First-principles data

ZrAu4 (Pnma, #62), DFT-r2SCAN optimised structure, b0 < a0 < c0
functional: r2SCAN+SOC
mean Fermi velocity vF: 5.37 ×10⁵ m/s

Ti2Rh6B (Fm-3m, #225), r²SCAN geometry
functional: HSE06
mean Fermi velocity vF: 5.61 ×10⁵ m/s

Pd3TlH (Pm-3m, #221), r²SCAN geometry
functional: LAK
mean Fermi velocity vF: 7.62 ×10⁵ m/s

HfRe2 (P6_3/mmc, #194), r²SCAN geometry
functional: r²SCAN
mean Fermi velocity vF: 4.45 ×10⁵ m/s